Calculated properties

* Sc4Mg (I4/m): r2SCAN meta-GGA reflectivity at 450 nm 47 %, reflectivity at 550 nm 49 %, reflectivity at 633 nm 54 %, reflectivity at 650 nm 56 %
* U2RhIn8 (P4/mmm): r2SCAN meta-GGA V_zz(Rh) -1.30 ×10²¹ V/m², EFG asymmetry parameter η at the Rh site 0.00
* LiSCN (lithium sulfocyanate) (Pnma): r2SCAN meta-GGA closest C–N contact distance 1.18 Å, closest C–S contact distance 1.62 Å, closest Li–N contact distance 2.05 Å
* Mg5Ag4Ga (P4/mmm): r2SCAN meta-GGA orbital-resolved DOS at E_F for Ag 4d (eV⁻¹ per Ag atom) 0.027, orbital-resolved DOS at E_F for Ga 4s (eV⁻¹ per Ga atom) 0.11, orbital-resolved DOS at E_F for Ga 4p (eV⁻¹ per Ga atom) 0.53
* TlAg2IBr2 (P21/m): r2SCAN+rVV10 mean Bader atomic volume of thallium 32.7 Å^3, mean Bader atomic volume of silver 20.3 Å^3, mean Bader atomic volume of iodine 42.5 Å^3, mean Bader atomic volume of bromine 33.0 Å^3
* Hg(PF6)Br (P1): r2SCAN+rVV10 per-atom electron population of the occupied F(2p) states 5.6, VBM-referenced center of mass of the occupied F 2p partial DOS -3.72 eV
* Ca2Rh4CuAs3 (P-4m2): r2SCAN meta-GGA closest Rh–As contact distance 2.36 Å, closest Rh–Cu contact distance 2.45 Å, closest Ca–Rh contact distance 3.14 Å
* VCr2Mn (I4/mmm): r2SCAN meta-GGA wavelength of the reflectance dip 400 nm, reflectance at the local minimum of the reflection spectrum 51 %
* MgHg2S3 (Imm2): HSE06 hybrid DFT computed smallest valence-to-conduction band separation at the same k-point 1.54 eV, computed fundamental gap including spin–orbit effects 1.53 eV, computed minimum direct band gap with spin-orbit coupling 1.53 eV
* C16H12N2O4PbS (P-1): r2SCAN+rVV10 effective hole mass m_h parallel to [110] 4.0 m_e
* hexagonal K3Bi (P63/mmc): r2SCAN+rVV10 per-atom electron population of the occupied K(3p) states 6.0, VBM-referenced center of mass of the occupied K 3p partial DOS -14.80 eV, per-atom electron population of the occupied Bi(6s) states 1.8, VBM-referenced center of mass of the occupied Bi 6s partial DOS -8.94 eV, per-atom electron population of the occupied Bi(6p) states 4.7, VBM-referenced center of mass of the occupied Bi 6p partial DOS -0.31 eV
* RbBa2PuBr8 (Pmmm): r2SCAN+rVV10 Pu magnetic moment 4.88 μB
* CsRbSiOSeS (C2/m): r2SCAN+rVV10 V_zz(Cs) 8.22 ×10²¹ V/m², EFG asymmetry parameter η at the Cs site 0.88, Cs quadrupolar coupling magnitude 0.681 MHz, highest nuclear quadrupole resonance frequency of cesium 0.134 MHz, V_zz(Rb) 4.13 ×10²¹ V/m², EFG asymmetry parameter η at the Rb site 0.06
* SrAsP2 (C2/m): r2SCAN meta-GGA reflectivity at 450 nm 37 %, reflectivity at 550 nm 37 %, reflectivity at 633 nm 35 %, reflectivity at 650 nm 35 %
* Ba2FeO4 (Pnma): r2SCAN+U density-of-states mass of conduction electrons 6.6 m_e, effective density of states in the conduction band at 300 K 4.2e+20 cm^-3, splitting between the lowest CB and the next like-spin CB 0.00 eV, hole effective mass m_h* 32 m_e, valence band DOS mass 19 m_e, VB effective density of states at 300 K 2.1e+21 cm^-3
* Ta2Ni3Pt4 (C2/m): r2SCAN meta-GGA imaginary dielectric function ε_2 (interband only) at 0.5 eV 66, imaginary dielectric function ε_2 (interband only) at 0.75 eV 40, imaginary dielectric function ε_2 (interband only) at 1 eV 33, imaginary dielectric function ε_2 (interband only) at 1.25 eV 32, imaginary dielectric function ε_2 (interband only) at 1.5 eV 31, imaginary dielectric function ε_2 (interband only) at 2 eV 27